First-principles data

V3WAl2C2 [P3m1], Nb substituting for V (site 3 of 3), 1 in 12 | HSE | electronic density of states near the Fermi level (within about 0.4 eV) 0.422 states/eV per atom
titanium telluride Ti₃Te [Pm3̄m, no. 221], (111) face, 9.4 Å thick film | r²SCAN | electronic density of states near the Fermi level (within about 0.2 eV) 1.085 states/eV per atom
strontium indium tin oxide SrIn₂SnO₆ [R3, no. 146], In_Sn[0], vs. pure elements, 40 atoms/cell | HSE (remark: doubtful: it includes the strain energy of another functional's geometry) | formation enthalpy 2.83 eV
intermetallic CaMgY₂ [P4mm, no. 99], v_Y[0] (next to 4 Mg and 8 Y), vs. pure elements, 32 atoms/cell | GGA-PBEsol | formation enthalpy 2.02 eV
GeSiO₄ [Pc, no. 7] | r²SCAN | a-axis lattice constant 5.106 Å | cell parameter along the b axis 7.051 Å | c 5.141 Å | mass density 2.959 g/cc | nearest-neighbor distance averaged over all atoms 1.658 Å | β (conventional cell) 92.78 degrees
α-BiSeO₃Cl, Seᵢ[0], vs. pure elements, 24 atoms/cell | MACE-MPA-0 (machine-learned potential) | formation enthalpy 1.56 eV
Cu4InSb [F-43m], neutral Cu-on-In antisite, 24-atom cell, from the pure elements | GGA-PBEsol (remark: doubtful) | formation enthalpy 0.14 eV
Sr2Au3Ga6 [P31m], neutral Ga interstitial, 33-atom cell | GGA-PBEsol | electronic density of states near the Fermi level (within about 0.4 eV) 0.398 states/eV per atom
YSc4InN6 [Pm], Pb substituting for Sc (site 2 of 4), 1 in 16 | OFR2 | substitution energy E_sub 6.71 eV
CdHg3Zn6S10 [Pm] | SevenNet-l3i5 (machine-learned potential) | mixing enthalpy with respect to R3m Hg₂Zn₃S₅ and R3m Cd₂Zn₃S₅ 0.406 meV/atom
intermetallic Ag₉Cu [P4/mmm, no. 123] | BEEF-vdW | electronic density of states near the Fermi level (within about 0.2 eV) 0.274 states/eV per atom
CaY2Te3 [P-3m1], neutral Te vacancy (next to 6 Y), 24-atom cell, from the pure elements | HSE (remark: doubtful: it includes the strain energy of another functional's geometry) | formation enthalpy 3.88 eV
intermetallic ZrFeRhGa [F4̄3m, no. 216] | OFR2 | electronic density of states near the Fermi level (within about 0.2 eV) 0.137 states/eV per atom
Sr3Au2Sn2 [C2/m], (001) surface, 22.7 Å film | HSE | work function φ 3.40 eV
manganese bismuth oxide MnBiO₄ [Cmmm, no. 65] | r²SCAN | electronic density of states near the Fermi level (within about 0.4 eV) 0.204 states/eV per atom | DOS spin polarization near EF 25.44 % | maximum local spin moment 3.095 Bohr magnetons
NaBaAgSnSe4 [I-4], (100) surface, 7.4 Å film | PBEsol+D3(BJ)+SOC | E_surf 0.51 J/m^2
hafnium titanium nitride HfTiN₂ [R3̄m, no. 166] | r²SCAN | electronic density of states near the Fermi level (within about 0.2 eV) 0.392 states/eV per atom | mean Fermi speed 6.504 10⁵ m/s
Cu₂CoSiO₅ [C2/m, no. 12], In_Co, 1 out of 4 | GGA-PBEsol | electronic density of states near the Fermi level (within about 0.4 eV) 0.465 states/eV per atom | maximum local spin moment 2.543 Bohr magnetons
intermetallic LaZnGa₃ [P2₁/m, no. 11] | PET-OMat-S (machine-learned potential) | average volume per atom 20.4 Å^3/atom
Sc4AsTe4 [I4/m] | BEEF-vdW | average volume per atom 27.4 Å^3/atom
potassium thallium oxide KTlO₂ [R3̄m, no. 166], (112̄0) face, 5.2 Å thick film | GGA-PBEsol | valence band maximum below the vacuum level 4.68 eV
Y2ScAlO6 [P21/c], La substituting for Y, 1 in 8 | HISS | computed largest spacing between adjacent energy levels near the Fermi level 7.250 eV | computed energy separation between the highest filled and lowest empty states 7.250 eV
Cu₁₀In₅B₅Se₁₈Br₂ [P1, no. 1], two dopants in close proximity | r²SCAN | a-axis lattice constant 10.20 Å | cell parameter along the b axis 10.47 Å | c 10.31 Å | closest separation of the Br atom pair 3.438 Å
Ti₄Rh₄As₃P [P4̄3m, no. 215] | vdW-DF3-opt2 | average volume per atom 16.5 Å^3/atom
YbAu2Si2 [I4/mmm], (100) surface, 10.6 Å film | HSE | computed band gap 0.00 eV
intermetallic CoCu₂Al₄ [C2/m, no. 12], Ag_Cu, 1 out of 10 | r²SCAN | substitution energy E_sub 0.52 eV
intermetallic Mg₃Zn₈Ga [Cm, no. 8], v_Mg[0] (next to 4 Mg and 12 Zn), 36-site supercell | HSE | electronic density of states near the Fermi level (within about 0.4 eV) 0.250 states/eV per atom
Tl₄Br₃At [Cmmm, no. 65], Cd_Tl (next to 2 At and 4 Br), 1 out of 16 | LDA (remark: doubtful: it includes the strain energy of another functional's geometry) | substitution energy E_sub 1.27 eV
HfZr4MoN6 [Pm] | r2SCAN+SOC | electronic density of states near the Fermi level (within about 0.4 eV) 0.380 states/eV per atom
Sr4RuFe3O12 [P4/mmm], neutral Fe vacancy (site 1 of 3), 40-atom cell, from the pure elements | r2SCAN+rVV10 | formation enthalpy 5.97 eV
delafossite YCuO2 [R-3m], Cd substituting for Cu, 1 in 7 | HLE17 | computed largest spacing between adjacent energy levels near the Fermi level 1.500 eV | computed energy separation between the highest filled and lowest empty states 0.322 eV [experimental value: undoped YCuO2 (phase not stated): optical gap = 3.5 eV]
intermetallic Co₄Cu [I4/mmm, no. 139] | HSE (remark: doubtful: the cells may be in different spin or electronic states, so their differences needn't come from the stated change) | electronic density of states near the Fermi level (within about 0.4 eV) 0.431 states/eV per atom | DOS spin polarization near EF -53.14 % | maximum local spin moment 1.987 Bohr magnetons